Q: What does GGA-PBEsol give for HfZr₂Ru₃Ge₂Si (#38) (remark: doubtful: the cell and its end members may not have kept one structure)?
A: The Hf₃Ru₃Ge₂Si–Zr₃Ru₃Ge₂Si mixing energy (P6̄2m endmembers as reference) is 0.037 meV per atom.